At the DFT (r2SCAN) level, TiSn3S6Se2 (C2) (+0.8% biaxial strain in the (100) plane) shows a volume of 24.0 Å³ per atom.